Computed values

CuInSnSe4 [Imma] by r2SCAN+rVV10 → a-axis hole effective mass 0.52 m0, effective mass of holes in the b direction 1.1 m0, hole mass parallel to the c-axis 1.1 m0
V2ZnAl [P4/mmm] by r²SCAN → DOS at EF 0.31 per eV per atom